Simulation summary

OZn, oxygen divacancy, charge +2, atom: Zn with 2 O at 1.95 to 1.96 Å and 3 Zn at 2.63 to 2.74 Å, 1.5 Å from the defect; r²SCAN ΔSCF (remark: such values missed their lab check, which had only other elements); Zn 2p XPS chemical shift relative to the defect-free host 1.82 eV; initial-state contribution to the Zn 2p core-level shift relative to the perfect crystal 2.68 eV; final-state contribution to the Zn 2p core-level shift relative to the perfect crystal -0.86 eV
gaseous SnEt3Cl, name: chlorotriethyltin; ωB97M-V//ωB97X-D3(BJ); E(cation//cation) − E(cation//neutral) -0.87 eV
bare (110) face of molybdenum, reaction [O]* + MoCl5 → Cl* + [O]MoCl4 at a full inhibitor layer of CF3COOH (bound by CF3COOH → C2OF3* + O* + ½ H2; 3.9 per nm²), 1.54 nm² supercell, gas pressure 10 Pa; transition-state theory on r²SCAN+rVV10 (remark: not checked against measurements; with estimated vibrations); base-10 logarithm of the per-site net rate in s⁻¹ at 250 °C, assuming no competing reactions -2.4; base-10 logarithm of the per-site net rate in s⁻¹ at 400 °C, assuming no competing reactions -2.0; base-10 logarithm of the per-site net rate in s⁻¹ at 550 °C, assuming no competing reactions -1.8
an isolated pair of neutral Sr and Zr atoms, lowest electronic state found, spin-unrestricted; scalar-relativistic r²SCAN; net unpaired electron count at an internuclear distance of 1.3 Å 4; net unpaired electron count at an internuclear distance of 1.4 Å 4; net unpaired electron count at an internuclear distance of 1.5 Å 4; net unpaired electron count at an internuclear distance of 1.6 Å 4; net unpaired electron count at an internuclear distance of 1.8 Å 4; net unpaired electron count at an internuclear distance of 2 Å 4
a-InGaZnO (In:Ga:Zn = 2:2:1), Ga atom (bonded to 4 O at 1.84 to 1.88 Å), defect-free, melt-quenched sample 2; HSE06 on r²SCAN geometries (remark: such values missed their lab check; a learned potential made the glass); C_Q(⁷¹Ga) 9.4 MHz
low quartz (O2Si), vanadium-on-silicon substitution, total spin moment of 0 μB in the +1 charge state and 1 μB in the 0 charge state; HSE (remark: such values missed their lab check); Franck–Condon relaxation energy in charge state +1 after a vertical transition from charge state 0 1.22 eV; dimensionless Huang–Rhys coupling constant S for the defect relaxing in charge state +1 from its charge 0 geometry 21; effective vibrational energy ħΩ of the charge +1 state along the +1/0 configuration coordinate 48 meV; Franck–Condon relaxation energy in charge state 0 after a vertical transition from charge state +1 1.27 eV; dimensionless Huang–Rhys coupling constant S for the defect relaxing in charge state 0 from its charge +1 geometry 22; effective vibrational energy ħΩ of the charge 0 state along the +1/0 configuration coordinate 49 meV
interstitial H2 molecule in a-InGaZnO of composition In:Ga:Zn = 1:1:2, mean over sites next to voids; DD-PBE0 (remark: a learned potential made the glass; not checked against measurements); minimum energy barrier for a single hop from H2 to one H on a metal atom plus a hydroxyl, charge 0 0.52 eV; lowest single-hop migration barrier of H2 in charge state 0 0.90 eV
Si(100)-(2×1):Cl with one Cl on each dimer atom, etch step (*Ge)2SiCl2 → the surface without it + SiCl2(g) (SiCl2 leaving; once the site has reacted with 1 Cl2; Ge in place of three of the site's Si neighbours), cell area 1.18 nm²; HSE06-D3(BJ)//r²SCAN+rVV10 (remark: r2SCAN+rVV10 missed its lab check on desorption; includes the strain of a crowded layer); reaction energy to the separated products 1.54 eV; reaction energy of the product desorption step 0.38 eV
low-density amorphous structure of InGaZnO4 at 5.24 grams per cubic centimetre, O atom (bonded to 1 Ga and 3 Zn at 1.88 to 2.04 Å), defect-free, melt-quenched sample 1; r²SCAN (remark: such values missed their lab check; a learned potential made the glass; the sign means little, as η is near 1); ¹⁷O quadrupolar coupling constant C_Q 1.92 MHz; EFG asymmetry parameter η 0.94
clean m-ZrO2(-111), surface Zr atom (bonded to 6 O and H; 0.9 Å below the adsorbate-free surface's top heavy atom) beside reacted B2H6 (rearranged), surface coverage 0.75 nm⁻²; r²SCAN ΔSCF on r²SCAN+rVV10 geometries (remark: its lab check passed, but had no case like this; other products may be lower; less sure for a transition metal in a compound); XPS chemical shift of Zr 3d5/2 from the substrate component 0.02 eV; Zr 3d5/2 core-level shift excluding final-state screening, relative to the same line of the substrate -0.02 eV; Zr 3d5/2 core-level shift from the substrate line (final-state part only) 0.04 eV
reaction [Al(H2O)6]³⁺ + NH2OH ⇌ [Al(NH2OH)(H2O)5]³⁺ + H2O in aqueous solution, ligand, in any protonation state: hydroxylamine; ωB97M-V/SMD//B3LYP-D4 with no outer waters (remark: this method missed its lab check; the method's mean absolute error on like measurements is 8.1 log units); log10 of the association constant at 25 °C 4.9; standard molar Gibbs energy of reaction at 25 °C -28.2 kJ mol⁻¹
the gas-phase dissociative ionization e⁻ + SrO → Sr⁺ + O + 2 e⁻; PBE0-D3(BJ)//ωB97X-D3(BJ) (remark: not checked against measurements); thermodynamic energy threshold E_thr at 0 K 9.85 eV